[HSE] wurtzite AlN (P63mc, hexagonal), Si-for-Al substitution neighboring a N interstitial, energetically preferred configuration in each charge state (remark: the pair may not be bound; not checked against measurements): lowest principal value of the force dipole tensor at defect charge q = +2, Fermi level at the top of the valence band (positive when it dilates the crystal) = 2.0 eV, middle principal elastic dipole moment at charge +2, Fermi level at VBM (sign convention: positive expands the crystal) = 11.3 eV, highest principal component of the elastic dipole tensor, P_max (charge state +2, Fermi level at the valence band maximum, positive for expansion of the host) = 21.5 eV
[r²SCAN molecular dynamics] clean (100)-oriented tungsten surface, one impact of a neutral 15 eV He atom, target at 0 K, bombarded at normal incidence, line of incidence 1.86 and 1.99 Å from two W atoms in the top surface plane, depth zero at the highest host atom, negative on the vacuum side (remark: one trajectory, not a mean): depth of the incident particle at 58.9 fs = -3.54 Å
[scalar-relativistic LDA] single gas-phase pair of neutral H and Ca atoms, lowest-energy electronic solution found, head-on encounter, energy as ECM (remark: not checked against measurements): distance of closest approach r0 at E = 1000 eV = 0.1343 Å, distance of closest approach r0 at E = 3000 eV = 0.0637 Å
[r²SCAN] low-density amorphous InGaZnO4 (4.75 g/cm³), O atom (of a hydroxyl; neighbours Ga at 2.07 Å (which has 5 O), Zn at 2.15 Å (4 O), In at 2.46 Å (5 O); H at 0.970 Å; 0.97 Å from the defect) at interstitial H (charge -1; as a hydroxyl; nearest metals Ga at 2.4 Å, Zn at 2.6 Å, In at 2.8 Å, Zn at 3.3 Å and Zn at 3.4 Å) (remark: such values missed their lab check; a learned potential made the glass; metals trap two of the electrons, and in HSE06 such forms are almost never as stable as charge +1; includes a lasting rearrangement of the glass): ¹⁷O quadrupolar coupling constant C_Q = -5.69 MHz, electric field gradient asymmetry parameter = 0.57
[optB88-vdW//rev-vdW-DF2] reaction Ti(N(CH3)2)2Cl2* + Al(N(CH3)2)2* → Al(N(CH3)2)2Cl* + Ti(N(CH3)2)2Cl* on Al-terminated Al3Ti(110) (remark: this method puts whole depositions too far uphill): ΔE of reaction with adsorbates at infinite separation = -0.22 eV
[r²SCAN+rVV10] substrate-free HfO2 film with a thickness of 6 cation layers, cut parallel to the (001) plane of the polar Pca21 crystal, polar axis c, with 2 × (O added as a peroxide) on each face per 26 Å² cell, faces named by its polarization as cut (remark: not checked against measurements; the film left that phase as it relaxed, and what it became depends on the search; rough): triplet–singlet energy difference (positive when the singlet is lower) = 3.1 eV
[r²SCAN-D4//ωB97X-D3(BJ)] the gas-phase dissociative ionization e⁻ + SnCl3(OEt) → SnCl3⁺ + OEt + 2 e⁻ (remark: not checked against measurements; a structure keeps a stray imaginary mode): thermochemical onset at 0 K = 11.58 eV
[PBEsol on HSE06 geometries] SiO2 on the basal planes of 4H-SiC, interstitial C (charge 0; 2.2 Å into the amorphous SiO2 from the interface at the C face (000-1) of 4H-SiC; nearest its centre are C at 0.0 Å, O at 1.2 Å and Si at 1.9 Å) in a stack (remark: atoms' shifts narrowly missed their lab check; one small model of the interface; atoms move off their sites): initial-state O 1s BE shift due to the defect for the atom with the higher of 2 distinct values 3.0 Å from its center = 0.10 eV, initial-state Si 2p BE with the defect minus that without it, for one atom 3.1 Å from the defect center = 0.08 eV, initial-state O 1s BE with the defect minus that without it, for one atom 3.2 Å from the defect center = -0.07 eV, initial-state C 1s BE with the defect minus that without it, for one atom 3.2 Å from the defect center = 0.10 eV, initial-state C 1s BE with the defect minus that without it, for one atom 3.3 Å from the defect center = 0.13 eV, initial-state O 1s BE with the defect minus that without it, for one atom 3.4 Å from the defect center = 0.10 eV
[transition-state theory on rev-vdW-DF2//r²SCAN+rVV10] 2×1-reconstructed Si(100) with both atoms of each dimer terminated by one H apiece, tricarbonyl(trimethylenemethane)ruthenium adsorbed, surface cell area 1.18 nm², p = 10 Pa (remark: not checked against measurements): log10 of the equilibrium fractional coverage of the molecular (non-dissociated) precursor state at 250 °C, ignoring its reactions = -10.5
[r²SCAN-D4//PBE0-D3(BJ)] gas-phase reaction MoCl3(NMe2)2 → MoCl3(NMe2) + NMe2 (remark: not checked against measurements): BDE at 298 K = 191.5 kJ/mol
[HSE06 on r²SCAN geometries] As-doped Ge (Fd-3m, 3.12 at.% substitutional As, 1.4×10²¹ cm⁻³), periodic charge-neutral doping, pristine r2SCAN lattice constants, SOC not included, using the L-valley conduction band edge (remark: not checked against measurements): ratio of doped to pristine band group velocity at the Fermi level, with supercell folding corrected for = 1, spectral weight retained by the unfolded band at EF = 86 %, As-projected weight of the band at EF = 7.5 %, wavefunction weight of the undoped band on the replaced atom at kF = 3.1 %
[r²SCAN+rVV10] wurtzite AlN with Yb on 25% of the cation sites, stress-free, one quasi-random Al36Yb12N48 cell (remark: this method missed its lab check): ordinary component of the high-frequency dielectric tensor, E ⊥ c = 4.83, optical dielectric constant along the c-axis = 4.98
[scalar-relativistic r²SCAN] an isolated pair of neutral Ga and Re atoms, lowest electronic state found, spin-unrestricted: net number of unpaired spins at a separation of 1.4 Å = 4, net number of unpaired spins at a separation of 1.5 Å = 4, net number of unpaired spins at a separation of 1.6 Å = 4, net number of unpaired spins at a separation of 1.8 Å = 4, net number of unpaired spins at a separation of 2 Å = 4
[r²SCAN-D4//ωB97X-D3(BJ)] electron-attachment-induced cleavage of vapor-phase BiOCl into neutral BiO and the atomic chlorine anion (remark: not checked against measurements): thermochemical onset at 0 K = -0.60 eV
[r²SCAN+rVV10] rutile polymorph of TiO2, (100) film strained 50% of the way to the lattice of RuO2, space group Pnn2, the ideal rutile cell's axes (remark: not checked against measurements; functionals disagree on how polar it is; the cell is polar, so this may be a frozen ferroelectric's response; undoped rutile TiO2 comes out much too soft): P_ion (formal charges) = 14.7 μC/cm2
[RPBE//rev-vdW-DF2] reaction IrF6(g) + 6 AlCl3(g) + 3 H2(g) → Ir(s) + 6 AlCl2F(g) + 6 HCl(g) (remark: this method missed its lab check, putting depositions too far uphill): ΔEel for the reaction = -7.27 eV, ΔG at 200 °C with each gas at 1 bar = -9.07 eV, ΔG at 300 °C with each gas at 1 bar = -9.45 eV, ΔG at 400 °C with each gas at 1 bar = -9.83 eV